We ran r²SCAN on the (101) surface of Li3Sr3Ni4N4 (No. 71) (a half-occupied layer of Sr termination above Li) and found that its vacuum work function is 2.85 eV.
We ran r²SCAN on the (001) surface of Mg13Co (C2/m) (ending in Mg over Mg and 2 Mg) and found that its vacuum work function is 3.45 eV.
We ran r²SCAN on the (101) surface of ZrTiNi2Cu2Al2 (No. 115) (a half-occupied layer of Cu termination above ZrTi) and found that its vacuum work function is 3.20 eV.
We ran r²SCAN on the (101) surface of orthorhombic MnP (P termination above P and 2 Mn) and found that its vacuum work function is 4.95 eV.
We ran r²SCAN on the (001) surface of Ca5Si4 (C2/m) (ending in CaSi over CaSi and CaSi) and found that its vacuum work function is 3.25 eV.
When the (100) surface of Cd2GeP4 (No. 62) (Cd2GeP2 termination above 2 P) is calculated with r²SCAN, the vacuum work function is 5.02 eV.
When the (11-20) surface of Fe2Si (P-62m) (ending in Fe over 2 Fe) is calculated with r²SCAN, the vacuum work function is 4.30 eV.
When the (01-12) surface of Sr3Ag2 (R-3) (ending in Ag over Sr) is calculated with r²SCAN, the vacuum work function is 2.95 eV.
We ran r²SCAN on the (101) surface of Hf4CuP (No. 124) (2 Hf termination above CuP) and found that its vacuum work function is 3.61 eV.
We ran r²SCAN+rVV10 on the (100) surface of Ag2TeSe3 (No. 9) (Ag2TeSe3 termination above Ag2TeSe3) and found that its vacuum work function is 4.96 eV.
We ran r²SCAN on the (110) surface of Mg2RhZn (No. 63) (Mg termination above Rh) and found that its vacuum work function is 3.46 eV.
We ran r²SCAN on the (001) surface of CaIrZn3 (No. 129) (Zn termination above 2 Ca) and found that its vacuum work function is 3.50 eV.
When the (101) surface of CeRuB2 (Pnma) (ending in Ru over 2 Ce) is calculated with r²SCAN, the vacuum work function is 2.53 eV.
When the (111) surface of Rh2MnGa (Fm-3m) (ending in half a plane of Mn over Rh) is calculated with r²SCAN, the vacuum work function is 4.02 eV.
We ran r²SCAN on the (0001) surface of Sr4Mn3Ge3O15 (No. 176) (MnO2 (out of Mn3O6) termination above Sr4Ge3O9) and found that its vacuum work function is 4.71 eV.
When the (010) surface of Cu2CdSnSeS3 (No. 8) (CdSnSeS termination above CuS) is calculated with r²SCAN, the vacuum work function is 5.23 eV.
When the (112) surface of YWN2 (No. 62) (N termination above N and YW) is calculated with r²SCAN, the vacuum work function is 3.59 eV.
We ran r²SCAN on the (001) surface of La3Sn7 (No. 65) (La3Sn2 termination above 5 Sn) and found that its vacuum work function is 3.04 eV.
Measurements on Zr (β (bcc), Im-3m) find a work function of 4 eV (polycrystal). When the (100) surface of β-Zr (Im-3m) (ending in Zr over Zr) is calculated with r²SCAN, the vacuum work function is 3.16 eV.
We ran r²SCAN on the (001) surface of EuCr2As2 (No. 139) (a half-occupied layer of Eu termination above As) and found that its vacuum work function is 2.39 eV.
When the (001) surface of TbRhIn5 (No. 123) (TbIn termination above 2 In) is calculated with r²SCAN, the vacuum work function is 3.57 eV.
We ran r²SCAN on the (10-11) surface of Sc4Pd2AuZn (No. 166) (Sc termination above Zn) and found that its vacuum work function is 3.34 eV.
When the (010) surface of Cu3Sn(PO4)4 (Pm) (ending in 2 O over Cu2P2O4) is calculated with r²SCAN, the vacuum work function is 8.12 eV.
We ran r²SCAN on the (101) surface of BaPtSi3 (I4mm) (ending in half a plane of Ba over Si) and found that its vacuum work function is 2.42 eV.
We ran r²SCAN on the (0001) surface of YCo4B (No. 191) (YCo2 termination above 3 Co) and found that its vacuum work function is 3.82 eV.
We ran r²SCAN on the (010) surface of WAlB (No. 63) (Al termination above W) and found that its vacuum work function is 3.37 eV.
We ran r²SCAN on the (112) surface of TmZnSn2 (No. 129) (Sn termination above Tm2Zn2Sn2) and found that its vacuum work function is 4.09 eV.
When the (001) surface of Ti3Si (No. 86) (Ti (out of TiSi) termination above Si (out of TiSi) and Ti) is calculated with r²SCAN, the vacuum work function is 4.06 eV.
When the (10-11) surface of TiP-type HfP (a half-occupied layer of P termination above P and Hf) is calculated with r²SCAN, the vacuum work function is 4.46 eV.
When the (0001) surface of La2Al2I (No. 194) (I termination above La) is calculated with r²SCAN+rVV10, the vacuum work function is 4.57 eV.
We ran r²SCAN on the (0001) surface of TaRu3 (No. 187) (Ru termination above Ru and Ta) and found that its vacuum work function is 4.74 eV.
We ran r²SCAN on the (11-2) surface of La5Ir2O12 (No. 12) (O termination above IrO4) and found that its vacuum work function is 4.07 eV.